First-principles data

[HSE06] SiC3N4 [Pm]: formation energy referenced to the Pnnm phases of CN and SiN = 244.0 meV atom⁻¹